NbIrCo₄ [F4̄3m], neutral iridium-site vacancy (V_Ir), 24-site supercell, all Δμ = 0 relative to the elemental phases by DFT-HSE06 (remark: doubtful: it includes the strain energy of another functional's geometry) => formation energy 2.84 eV
Sc₂In₂S(112̄0) surface [R3̄m], 7.0 Å thick film by DFT-PBEsol (remark: doubtful) => density of states within about 0.2 eV of the Fermi level 0.674 states/eV per atom
K₂NiF₆ (dipotassium hexafluoronickelate) [Fm3̄m] by DFT-PBEsol => volume 14.6 Å³ per atom
V₃Ir(1 1 0) surface [Fm3̄m], 4.2 Å thick film by r²SCAN+rVV10 => surface energy 3.13 J/m²
BaLa₂RuO₆ [R3̄], neutral barium-on-lanthanum antisite (Ba_La), 40-site supercell, all Δμ = 0 relative to the elemental phases by vdW-DF2 (remark: doubtful: it includes the strain energy of another functional's geometry) => formation energy 1.81 eV
MoPAs(1 1 0) surface [C2/m], 5.9 Å thick film by HLE17 => calculated band gap 0.00 eV
RaPbTeO₆(112̄0) surface [P312], 8.3 Å thick film by r²SCAN+rVV10 (remark: doubtful: the cell isn't fully relaxed) => electron affinity 5.23 eV
TiS2 [P63mc], sheet, 2 layers by HSE06+D3 => calculated smallest direct gap 1.107 eV
Sc₂ZrO(1 0 0) surface [Cmmm], 4.8 Å thick film by r²SCAN+D3(BJ)-ATM => work function 3.50 eV
CuAlSe₂ (copper aluminum selenide) [P4₂/m], (1 0 1) surface, 8.3 Å thick film by DFT-r2SCAN => surface energy 0.39 J/m²
WO₂ (tungsten(IV) oxide) [Fm3̄m], scandium substituting for tungsten (Sc_W), sublattice concentration 1/8 by r²SCAN+SOC => substitution energy -7.28 eV
Ti₂WCu(1 1 0) surface [P4/mmm], 8.9 Å thick film by LDA (VWN) (remark: doubtful: it includes the strain energy of another functional's geometry) => surface energy 2.43 J/m²
VWSn [I4/mmm] by HISS => density of states within about 0.2 eV of the Fermi level 0.571 states/eV per atom
Nb₂RuAl₃(101̄0) surface [P6₃/mmc], 13.4 Å thick film by DFT-r2SCAN => work function 4.08 eV
Heusler MgNi₂In [Fm3̄m], tin substituting for magnesium (Sn_Mg), sublattice concentration 1/8 by DFT-r2SCAN => density of states within about 0.4 eV of the Fermi level 0.564 states/eV per atom
Rb₂In₂As₂O(0 1 0) surface [C2/m], 10.7 Å thick film by BEEF-vdW (remark: doubtful: it includes the strain energy of another functional's geometry) => surface energy 0.51 J/m²